Computed values

According to MACE-MPA-0 (machine-learned potential), a (100)-oriented surface of tetragonal NiNbSi (space group P4/nmm, no. 129) (5.3 Å thick film) has a surface energy of 2.56 J/m2.
At the PBEsol level, the (0001) surface of Pt2Te (space group P63/mmc) (13.0 Å film) shows a density of states within about 0.2 eV of the Fermi level of 0.378 states/eV per atom.
At the LDA level, a (112̄0)-oriented surface of rhombohedral SnPbTe₂ (space group R3m, no. 160) (8.8 Å thick film) (remark: doubtful: it includes the strain energy of another functional's geometry) shows a surface energy of 0.38 J/m2.
At the HSE06 level, Al incorporated on the Si sublattice (Al_Si) (site 4 of 7) in trigonal GeSi₇C₇Sn (space group P3m1, no. 156) (1/21 substitution) shows a density of states within about 0.4 eV of the Fermi level of 0.054 states/eV per atom.
According to PBEsol, Te incorporated on the Se sublattice (Te_Se) in stannite SnCdAg₂Se₄ (1/20 substitution) has a substitution energy of 0.33 eV.
At the r2SCAN+D3(BJ) level, B incorporated on the C sublattice (B_C) (site 3 of 5) in rhombohedral MoZr₃HfC₅ (space group R3m, no. 160) (1/15 substitution) shows a density of states within about 0.4 eV of the Fermi level of 0.244 states/eV per atom.
According to HSE06, the (001) surface of Sr2SiF8 (space group C2/m) (13.1 Å film) has a mean distance to the nearest neighbour of 1.916 Å, a distance between the film's outermost nuclei of 11.36 Å and a shortest distance between two atoms of 1.655 Å.
At the HSE06 level, a neutral Au vacancy (next to 4 Au and 2 Sn) in Ca2Au8Sn (space group P-1) (33-atom cell, from the pure elements) (remark: doubtful: it includes the strain energy of another functional's geometry) shows a defect formation energy of 0.79 eV.
According to HSE06, a (112̄0)-oriented surface of rhombohedral ZrVCN (space group R3̄m, no. 166) (7.7 Å thick film) has a calculated band gap of 0.00 eV.
At the r2SCAN level, neutral antisite Rh on the Ru sublattice (Rh_Ru) (site 2 of 4) in tetragonal Al₂RhRu₂Ta (space group P4mm, no. 99) (48-atom cell, chemical potentials of the pure elements) shows a defect formation energy of -0.32 eV.
According to PET-MAD-S 1.6 (machine-learned potential), rhombohedral SnAg₅ (space group R32, no. 155) has an energy of formation of 0.01 eV/atom.
According to r2SCAN+D3(BJ)-ATM, Zn incorporated on the Ga sublattice (Zn_Ga) (site 2 of 3) in orthorhombic SnGa₄In₃Ba₂ (space group C222, no. 21) (1/12 substitution) (remark: doubtful: it includes the strain energy of another functional's geometry) has a substitution energy of 0.17 eV.
According to r2SCAN+D3(BJ), monoclinic ordered Bi₄Te₁.₅Se₀.₅S (space group Pm, no. 6) has an energy of mixing from Bi4Se2S and Bi4Te2S in the R-3m structure of 1.760 meV/atom.
At the r2SCAN level, a neutral S monovacancy (V_S) (next to 3 Al and 1 Zn) in tetragonal Al₅ZnS₈ (space group I4̄m2, no. 119) (28 atoms/cell) shows a density of states within about 0.4 eV of the Fermi level of 0.160 states/eV per atom.
According to HSE06, Ta incorporated on the Zr sublattice (Ta_Zr) (site 1 of 2) in monoclinic Zr₃Ba₂O₈ (space group C2/m, no. 12) (1/6 substitution) has a calculated widest gap near the Fermi level of 5.082 eV and a calculated gap between filled and empty levels of 0.000 eV.
According to WC, Hf3P (space group Cmcm) (remark: doubtful: it includes the strain energy of another functional's geometry) has an energy of formation of -0.83 eV/atom.
At the r2SCAN+SOC level, a (100)-oriented surface of tetragonal SnRhIrLaP (space group P4/nmm, no. 129) (8.2 Å thick film) shows a work function of 3.93 eV.
At the SevenNet-0 (machine-learned potential) level, orthorhombic MnMoV₆ (space group Cmmm, no. 65) shows a volume of 13.4 Å³/atom.
At the PBEsol+U+SOC level, Fe incorporated on the Pt sublattice (Fe_Pt) in a sheet of PtS₂ (platinum disulphide) (Fe doping level: 25%) shows a net spin moment of the cell of 3.997 μB, a largest spin moment on one atom of 3.601 μB and a largest orbital moment on one atom, in size of 0.043 μB.
At the r2SCAN+D3(BJ)-ATM level, a (001)-oriented surface of triclinic CuCd₂P₂O₈ (space group P1̄, no. 2) (13.0 Å thick film) shows a surface energy of 0.56 J/m2.
According to r2SCAN, neutral O in an interstitial position (Oᵢ) in tetragonal Mo₄Ta (space group I4/mmm, no. 139) (supercell size: 25 atoms, chemical potential limit: Ta-rich) has a defect formation energy of -0.71 eV.
According to PBEsol, Cd6SSe4Te (space group C2) has a transverse speed of sound in a polycrystal of 1.660 km/s and an elastic Debye temperature of 182.3 K.
At the r2SCAN+rVV10 level, a neutral Ru monovacancy (V_Ru) in tetragonal ZnRuSrP (space group P4/nmm, no. 129) (32 atoms/cell) shows a density of states within about 0.4 eV of the Fermi level of 0.419 states/eV per atom.
According to r2SCAN, a neutral Cu monovacancy (V_Cu) in tetragonal Al₂CuPt₂ (space group P4/mbm, no. 127) (30 atoms/cell) has a density of states within about 0.4 eV of the Fermi level of 0.228 states/eV per atom.
At the MN15-L level, Ir incorporated on the Mg sublattice (Ir_Mg) in wurtzite magnesium telluride (Ir doping level: 6.25%) shows a calculated widest gap near the Fermi level of 1.327 eV and a calculated gap between filled and empty levels of 1.327 eV. Experiment gives undoped MgTe (β, wurtzite, P63mc) a band gap of 3.49 eV (direct).
According to PBEsol+SOC, a neutral Se monovacancy (V_Se) (site 1 of 4) in orthorhombic SnPbMg₂Se₄ (space group Pmm2, no. 25) (32-atom cell, chemical potentials of the pure elements) (remark: doubtful: it includes the strain energy of another functional's geometry) has a defect formation energy of 2.69 eV.
At the HISS level, a (110)-oriented surface of chalcopyrite CuBSe₂ (3.7 Å thick film) (remark: doubtful: it includes the strain energy of another functional's geometry) shows a surface energy of 0.23 J/m2.
According to r2SCAN, Ge incorporated on the Al sublattice (Ge_Al) in tetragonal AlCo₂Ta₂ (space group P4/mbm, no. 127) (1/6 substitution) has a lattice constant a of 6.799 Å, a lattice constant c of 3.076 Å, a mean distance from the doped site to its 14 nearest neighbours of 2.901 Å and a change in volume per atom of -0.135 %.
According to PBEsol, a (001)-oriented surface of cubic TmS (thulium monosulphide) (space group Fm3̄m, no. 225) (5.5 Å thick film) has a mean distance to the nearest neighbour of 2.714 Å, a distance between the film's outermost nuclei of 2.924 Å and a shortest distance between two atoms of 2.714 Å.
At the MS-B86bl level, a (010)-oriented surface of orthorhombic CdPb₂Se₂Te (space group Immm, no. 71) (6.1 Å thick film) shows an electron affinity of 3.65 eV.
At the PBEsol+DMFT level, a (010)-oriented surface of orthorhombic Al₂Ni₂CoTi (space group Cmmm, no. 65) (18.6 Å thick film) shows a largest lasting moment of a d shell in the paramagnet of 0.187 μB, a largest instantaneous moment of a d shell of 1.601 μB and a mass enhancement of the quasiparticles of 1.257.
According to HSE06, a neutral Te-on-Zn antisite (next to 1 Se and 3 Te) in Zn2SeTe (space group R3m) (28-atom cell, from the pure elements) has a defect formation energy of 3.46 eV.